Simulation summary

Q: What does r²SCAN+rVV10 give for monolayer TiS3 on ZrTe2?
A: The rigid work of separation is 0.290 J/m2, the height of the monolayer above the substrate surface is 3.40 Å, the contact work function is 5.03 eV and the change in E_vac after adding the 2D layer is 0.0838 eV.